Calculated properties

* NiS2 (R-3m): DFT (LDA) computed energy band gap 0.00 eV [measured: NiS2 (pyrite, Pa-3): band gap = 0.3 eV]
* Ag4Au4Al (Cm), -2% biaxial strain in the (001) plane: hybrid DFT (HSE06) computed energy band gap 0.00 eV